Calculated properties

* VMoS₂Te₂ (space group P3m1, #156), neutral vanadium vacancy (Vac_V), 24-atom cell: r2SCAN average DOS within approximately ±0.4 eV of the Fermi level 0.266 states/eV per atom, electron spin polarization in an energy window around EF 28.06 %, total spin magnetic moment of the cell 1.566 μ_B, largest local magnetic moment (spin contribution) 0.625 μ_B
* zirconium tantalum carbide (ZrTa₂C₃) (space group Pmmn, #59), neutral tantalum vacancy (V_Ta) (site 1 of 2), 24-atom cell: r2SCAN average DOS within approximately ±0.4 eV of the Fermi level 0.234 states/eV per atom
* Co2Ag (space group P-3m1): RPBE average DOS within approximately ±0.4 eV of the Fermi level 0.889 states/eV per atom, electron spin polarization in an energy window around EF -65.23 %, largest local magnetic moment (spin contribution) 1.821 μ_B
* Ti5NbN6 (space group P-3m1), Hf substituting for Nb, 1 in 4: r2SCAN average DOS within approximately ±0.4 eV of the Fermi level 0.412 states/eV per atom
* SbNbS₄ (space group P-6m2, #187), titanium-for-niobium substitution (Ti_Nb), 1 in 4: PBE average DOS within approximately ±0.4 eV of the Fermi level 0.539 states/eV per atom, electron spin polarization in an energy window around EF 0.66 %, total spin magnetic moment of the cell 1.565 μ_B, largest local magnetic moment (spin contribution) 0.467 μ_B
* titanium niobium silicide (TiNbSi₄) (space group P2₁/m, #11): LDA average DOS within approximately ±0.4 eV of the Fermi level 0.414 states/eV per atom
* A15 IrTi₃, neutral iridium vacancy (V_Ir), 32-atom cell: revTPSS average DOS within approximately ±0.4 eV of the Fermi level 1.331 states/eV per atom
* orthorhombic CuLa₂O₄, nitrogen-for-oxygen substitution (N_O) (6-fold site), 12.5% N: r2SCAN average DOS within approximately ±0.4 eV of the Fermi level 0.225 states/eV per atom
* titanium iridium oxide (TiIrO₄) (space group Pmmm, #47): LAK average DOS within approximately ±0.4 eV of the Fermi level 0.235 states/eV per atom
* Fe4Pt5Ni7 (space group Cmm2), Ir substituting for Pt (site 4 of 4), 10% Ir: r2SCAN+rVV10 average DOS within approximately ±0.4 eV of the Fermi level 0.577 states/eV per atom, electron spin polarization in an energy window around EF -49.07 %, total spin magnetic moment of the cell 41.59 μ_B, largest local magnetic moment (spin contribution) 3.350 μ_B
* MnP-type PdGe(0 1 0) slab, 3.6 Å film: r2SCAN+rVV10 average DOS within approximately ±0.4 eV of the Fermi level 0.520 states/eV per atom
* TiMoAl₆ intermetallic (space group P4/mmm, #123), tungsten-for-titanium substitution (W_Ti), under -1.2% of biaxial strain in the (001) plane, 1 in 4: PBE average DOS within approximately ±0.4 eV of the Fermi level 0.342 states/eV per atom
* ordered Nb₀.₂₅Ta₀.₇₅Si (space group Pmm2, #25): PBE average DOS within approximately ±0.4 eV of the Fermi level 0.415 states/eV per atom
* δ-MoN (space group P6₃mc, #186), chlorine-for-nitrogen substitution (Cl_N) (site 2 of 2), 1 in 16: LDA average DOS within approximately ±0.4 eV of the Fermi level 0.435 states/eV per atom
* strontium hafnium niobium oxide (Sr₂HfNbO₆) (space group P4/mmm, #123): revPBE average DOS within approximately ±0.4 eV of the Fermi level 0.249 states/eV per atom
* Ti₃TaSi₂Ge₂ (space group Pmmm, #47), neutral tantalum vacancy (V_Ta), 32-atom cell: PBE average DOS within approximately ±0.4 eV of the Fermi level 0.651 states/eV per atom